Simulation summary

| Compound | Space group | Case | Method | Remark | Overall ΔE per removed atom [eV] |
|---|---|---|---|---|---|
| amorphous AlF3 | - | reaction Al* + 3 F* + 3 HCl(g) → Al vacancy + AlCl3(g) + 3 HF(g) at a top Al atom (originally bonded to 5 F), 1.39 nm² cell | RPBE//r²SCAN+rVV10 | r2SCAN+rVV10 missed its lab check on which materials etch; one site of one small amorphous model | 3.05 |
| α-Al₂O₃(0001) slab with a fluorinated surface holding 10.2 F per nm² | - | reaction Al* + 3 F* + 2 HCOOH(g) → Al vacancy + AlF(HCOO)2(g) + 2 HF(g) at a top Al atom (originally bonded to 3 F and 3 O), reconstructed surface, 1.37 nm² cell | ωB97M-V//r²SCAN+rVV10 | r2SCAN+rVV10 missed its lab check on which materials etch; the starting site has a lower form; the surface has many rebuilt forms, and lower ones may exist | 4.36 |
| CuCl₂(001) slab | - | reaction Cu* + 2 Cl* + CH4(g) → Cu vacancy + CuCl(CH3)(g) + HCl(g) at a top Cu atom (originally bonded to 4 Cl), simulation cell with a 1.67 nm² cross-section parallel to the surface | rev-vdW-DF2//r²SCAN+rVV10 | r2SCAN+rVV10 missed its lab check on which materials etch; a lower magnetic state may exist; its electronic state is in doubt | 4.21 |
| HfF₄(100) slab | - | reaction Hf* + 4 F* + 2 HNMe2(g) → Hf vacancy + HfF2(NMe2)2(g) + 2 HF(g) at a top Hf atom (originally bonded to 6 F), simulation cell with a 1.52 nm² cross-section parallel to the surface | ωB97M-V//r²SCAN+rVV10 | r2SCAN+rVV10 missed its lab check on which materials etch | 5.93 |
| fluorinated (111)-oriented slab of bixbyite In₂O₃ with 3.4 × 10¹⁴ fluorine atoms per cm² | - | reaction In* + 3 F* + Hhfac(g) → In vacancy + InF2(hfac)(g) + HF(g) at a top In atom (originally bonded to 3 O and 3 F), simulation cell with a 1.78 nm² cross-section parallel to the surface | ωB97M-V//r²SCAN+rVV10 | r2SCAN+rVV10 missed its lab check on which materials etch | 5.86 |
| periodic bulk crystal of NiCl₂ | R-3m | etch reaction NiCl2(s) + 2 HCOOH(g) → Ni(HCOO)2(g) + 2 HCl(g) | r²SCAN+rVV10 | another spin state is close in energy | 2.95 |
| fivefold site of GaF₃(011̄2) | - | reaction Ga* + 3 F* + 3 HNMe2(g) → Ga vacancy + Ga(NMe2)3(g) + 3 HF(g) at a top Ga atom (originally bonded to 5 F), simulation cell with a 2.01 nm² cross-section parallel to the surface | HSE06-D3(BJ)//r²SCAN+rVV10 | r2SCAN+rVV10 missed its lab check on which materials etch | 5.59 |
| InF₃(011̄2) slab | - | reaction In* + 3 F* + HI(g) → In vacancy + InF2I(g) + HF(g) at a top In atom (originally bonded to 6 F), simulation cell with a 1.17 nm² cross-section parallel to the surface | r²SCAN+rVV10 | this method missed its lab check on which materials etch | 4.02 |
| periodic bulk crystal of LaF₃ | P-3c1 | etch reaction LaF3(s) + HBr(g) → LaF2Br(g) + HF(g) | r²SCAN+rVV10 | - | 4.48 |
| ScF₃ (100) facet at its site of sixfold coordination | - | reaction Sc* + 3 F* + 2 Hacac(g) → Sc vacancy + ScF(acac)2(g) + 2 HF(g) at a top Sc atom (originally bonded to 6 F), simulation cell with a 1.62 nm² cross-section parallel to the surface | RPBE//r²SCAN+rVV10 | r2SCAN+rVV10 missed its lab check on which materials etch; includes a rearrangement of the surface; the vacancy's form may be peculiar to r2SCAN+rVV10 | 3.54 |
| periodic bulk crystal of HfF₄ | C2/c | etch reaction HfF4(s) + Hacac(g) → HfF3(acac)(g) + HF(g) | r²SCAN+rVV10 | - | 2.43 |
| fluorinated (110) surface of rutile SnO₂ bearing 9.3 F atoms per nm² | - | reaction Sn* + 4 F* + CH3OH(g) → Sn vacancy + SnF3(OCH3)(g) + HF(g) at a top Sn atom (originally bonded to 5 O and 1 F), simulation cell with a 1.29 nm² cross-section parallel to the surface | ωB97M-V//r²SCAN+rVV10 | r2SCAN+rVV10 missed its lab check on which materials etch; sensitive to the slab's thickness | 6.19 |
| fluorinated monoclinic ZrO2(-111), with 18.0 F per nm² | - | reaction Zr* + 4 F* + 2 pyridine(g) → Zr vacancy + ZrF4(py)2(g) (py = pyridine) at a top Zr atom (originally bonded to already come out onto the surface, 6.4 Å from its site, and has 6 F), in a rebuilt form of the surface, 1.33 nm² cell | rev-vdW-DF2//r²SCAN+rVV10 | not checked against measurements; the surface has many rebuilt forms, and lower ones may exist; the surface is metastable, as it has a lower form | 0.10 |
| periodic bulk crystal of MgCl₂ | R-3m | etch reaction MgCl2(s) + 2 THF(g) → MgCl2(THF)2(g) | RPBE//r²SCAN+rVV10 | only r2SCAN+rVV10 has a lab check's verdict | -0.04 |
| (101̄0) surface of fluorinated wurtzite-type ZnO, 11.9 F atoms/nm² | - | reaction Zn* + 2 F* + 2 Si(CH3)3(OCH3)(g) → Zn vacancy + Zn(OCH3)2(g) + 2 SiF(CH3)3(g) at a top Zn atom (originally bonded to 4 F and 1 O), simulation cell with a 1.34 nm² cross-section parallel to the surface | r²SCAN+rVV10 | this method missed its lab check on which materials etch; the surface is metastable, as it has a lower form | 2.44 |
| β-ZrF4(-111) | - | reaction Zr* + 4 F* + 2 HCOOH(g) → Zr vacancy + ZrF2(HCOO)2(g) + 2 HF(g) at a top Zr atom (originally bonded to 6 F), 1.80 nm² cell | RPBE//r²SCAN+rVV10 | r2SCAN+rVV10 missed its lab check on which materials etch | 1.40 |